Simulation summary

At the SCAN level, Ag substituting for Mg (6-fold site) in α-Mg3Bi2 [P-3m1] (1 in 18) shows a computed E_LUMO − E_HOMO of 0.000 eV.
At the LDA level, a neutral vacant Se site (Vac(Se)) (site 4 of 4) in trigonal tin platinum selenide Sn3PtSe8 [P-3m1] (36-site supercell) shows a computed E_LUMO − E_HOMO of 0.082 eV.
At the PBE level, a Si-on-Ga substitution (Si(Ga)) (next to 4 N) in trigonal GaAlNP [P3m1] (1 out of 8) shows a computed E_LUMO − E_HOMO of 0.000 eV.
At the HSEsol level, a neutral vacant Ge site (Vac(Ge)) (site 4 of 9) in monoclinic ordered Ge0.9Si0.1 [Cm] (30-site supercell) (remark: doubtful: the moment doesn't fit the electron count, so bands are partly filled on this k-mesh) shows a computed E_LUMO − E_HOMO of 0.000 eV, a net spin magnetisation per cell of 1 μ_B and a maximum atom-resolved spin moment of 0.107 μ_B.
According to WC, a neutral Sn vacancy in PbSn2SSe2 [P-3m1] (24-atom cell) has a computed E_LUMO − E_HOMO of 0.000 eV.
At the HSE06 level, a neutral As-on-Sb antisite (As(Sb)) in trigonal In2GaSbAs2 [P3m1] (24-site supercell) shows a computed E_LUMO − E_HOMO of 0.115 eV.
At the r2SCAN level, Sn substituting for In in In2PSb [P-4m2] (25% Sn) shows a computed E_LUMO − E_HOMO of 0.000 eV.
According to HSEsol, an Al-on-Ge substitution (Al(Ge)) (site 5 of 5) in monoclinic ordered Si0.5Ge2.5N4 [Pm] (1 out of 10) has a computed E_LUMO − E_HOMO of 0.000 eV.
According to SCAN, an Al-on-Mg substitution (Al(Mg)) (next to 1 S and 3 Se) in trigonal Mg3SSeTe [P3m1] (1 out of 12) has a computed E_LUMO − E_HOMO of 0.000 eV.
At the LDA level, an Al-on-Si substitution (Al(Si)) (site 3 of 4) in monoclinic ordered Sn0.2Ge0.4Si0.4 [Cm] (1 out of 12) shows a computed E_LUMO − E_HOMO of 0.000 eV.
At the PBEsol level, a neutral As-on-Zn antisite in RbZn4As3 [P4/mmm] (32-atom cell) shows a computed E_LUMO − E_HOMO of 0.000 eV.
At the LDA level, an As-on-Se substitution (As(Se)) in hexagonal ordered MoSe0.5Te1.5 [P-6m2] (1 out of 6) shows a computed E_LUMO − E_HOMO of 0.000 eV.
At the PBEsol level, a neutral Si self-interstitial (Si(i)) in monoclinic ordered Ge0.25Si0.75 [P2/m] (32-site supercell) shows a computed E_LUMO − E_HOMO of 0.000 eV.
According to PBE, a neutral vacant P site (Vac(P)) (site 1 of 4) in triclinic ordered Ta0.25Nb0.75P [P1] (24-site supercell) has a computed E_LUMO − E_HOMO of 0.000 eV.
According to optB86b-vdW, a Te-on-S substitution (Te(S)) in a sheet of TiSSe (1 out of 12) has a computed E_LUMO − E_HOMO of 0.000 eV.
According to AM05, a neutral vacant Sb site (Vac(Sb)) in cubic cobalt triantimonide (CoSb3) [Im-3] (32-site supercell) (remark: doubtful: the moment doesn't fit the electron count, so bands are partly filled on this k-mesh) has a computed E_LUMO − E_HOMO of 0.000 eV.
At the LDA level, monoclinic zirconium(IV) selenide (ZrSe2) [P2_1/c] shows a computed E_LUMO − E_HOMO of 0.082 eV.
At the LDA level, a neutral Sb interstitial in B3P2Sb [P3m1] (24-atom cell) shows a computed E_LUMO − E_HOMO of 0.000 eV.
At the WC level, a P-on-O substitution (P(O)) (next to 2 Si and 1 Ti) in orthorhombic TiGeSi2O8 [Immm] (1 out of 24) shows a computed E_LUMO − E_HOMO of 0.000 eV.
According to PBE+D3(BJ), a B-on-C substitution (B(C)) (site 2 of 5) in rhombohedral tin monocarbide (SnC) [R3m] (20% B substitution) has a computed E_LUMO − E_HOMO of 0.000 eV.
At the PBE+D3(BJ) level, a neutral Mg-on-Hg antisite (next to 4 Te) in Hg2Mg4Se3Te3 [P3m1] (48-atom cell) shows a computed E_LUMO − E_HOMO of 0.000 eV.
At the PBE+D3(BJ) level, a Ga-on-Sn substitution (Ga(Sn)) (site 3 of 3) in tetragonal lead tin oxide PbSn3O4 [P4mm] (8.33% Ga substitution) shows a computed E_LUMO − E_HOMO of 0.000 eV.
At the BLYP level, a neutral Ca interstitial in CaPbB4C4 [I422] (40-atom cell) shows a computed E_LUMO − E_HOMO of 0.000 eV.
According to rSCAN, BaSn2 [P-3m1] has a computed E_LUMO − E_HOMO of 0.000 eV.